Simulation summary

rhombohedral La4Ti3O12 [R-3] | MACE-MPA-0 (machine-learned potential) | formation energy from the elements -3.50 eV per atom
orthorhombic CoPd2(0 0 1) surface [Immm], 8.1 Å thick layer | DFT-PBEsol | surface energy per unit area 2.08 J/m^2
Ta2Pt2SiGe [Pm] | SOGGA | electronic density of states near the Fermi level (within about 0.4 eV) 0.326 states/eV per atom | formation energy referenced to the P21/m phases of TaPtGe and TaPtSi 7.710 meV/atom
monoclinic TlTe [C2/c], In(Tl) center, 1/16 substitution | DFT-PBEsol | lattice parameter a 14.24 angstrom | lattice constant b 12.81 angstrom | unit-cell parameter c 6.071 angstrom | avg. dopant–NN distance (10 neighbors) 3.451 angstrom | change in average atomic volume -0.346 %